Simulation summary

Formula	Functional	Remark	Rate per path of exchange with a surface atom (25 °C) [s⁻¹]	Rate per path of exchange with a surface atom (100 °C) [s⁻¹]	Rate per path of exchange with a surface atom (250 °C) [s⁻¹]	Rate per path of exchange with a surface atom (400 °C) [s⁻¹]
one Ir adatom on the Cu(100) surface biaxially compressed by 1.5%	transition-state theory on RPBE with r2SCAN+rVV10's prefactor	not checked against measurements; the prefactor is assumed, and may be tenfold off	0.47	170	150000	6.4e+06